3C-gallium(III) phosphide, gallium-site copper (Cu_{Ga}), charge 0, spin 1, about C3v symmetry, nucleus: Cu with 4 P at 2.27 to 2.32 Å, part of the defect and with the most spin
functional: r2SCAN on HSE06 geometries
remark: transition-metal guests' couplings missed their lab check; sensitive to the k-mesh; much of the isotropic part may be the PAW potential's error; rough, as it's sensitive to the k-mesh; the orbital term is left out, and may be large
isotropic ⁶³Cu hyperfine coupling a: -73.7 MHz